crystal; space group; theory; result
(001)-oriented SrCoN surface; P42/mmc, tetragonal; r²SCAN; surface energy 1.18 J/m²
(111)-oriented ZrCuSiAs surface; P4/nmm, tetragonal; r²SCAN; work function φ 4.33 eV